Calculated properties

crystal	symmetry	method	elastic Debye temperature [K]
TiNi3	Pmmn	PET-OMat-S (machine-learned potential)	447.5